Computed values

According to PBEsol, Al2CTe (#115) has a lowest optical-branch frequency at the BZ center (negative for an imaginary mode) of 141.0 1/cm.

According to LDA, TaRhGe (#216) has an electron effective mass m* of 0.23 m_0.

According to LDA, Ca2Pt2Ga (#12) has a density of electronic states g(E) within roughly 0.4 eV on either side of the Fermi level of 0.430 states/eV per atom.

According to LDA, Rh3CuNi4 (#123) has a calculated electronic band gap of 0.00 eV.

At the r2SCAN level, V2Ta (P-3m1) (on the lattice of V2W) shows a mean nearest-neighbour distance of 2.603 angstrom and an average distance from the Ta site to its 8 nearest neighbors of 2.652 angstrom.

At the LDA level, Sr3Al2SnGe (Imm2) (remark: doubtful: it includes the strain energy of another functional's geometry) shows a formation energy of -0.54 eV/atom.

According to LAK, ordered In0.2Al0.8As0.8Sb0.2 (#160) (remark: doubtful) has an electron effective mass m* of 0.37 m_0.

At the BEEF-vdW level, Sr2CaPbTe4 (#10) (+0.5% uniaxial deformation along [001]) shows a lowest optical-branch frequency at the BZ center (negative for an imaginary mode) of 36.61 1/cm.

At the LDA level, lithium niobite (LiNbO2) (remark: doubtful: it includes the strain energy of another functional's geometry) shows a formation energy of -2.77 eV/atom.

At the HISS+SOC level, LaNi2Ge2 (#139) shows a density of electronic states g(E) within roughly 0.2 eV on either side of the Fermi level of 0.520 states/eV per atom.

According to r2SCAN, Ba4AsSe2Cl (#10) has a formation energy of -2.18 eV/atom.

At the r2SCAN level, Al3BN2As2 (P3m1) (remark: without LO-TO splitting) shows an ω_max(Γ) of 872 1/cm.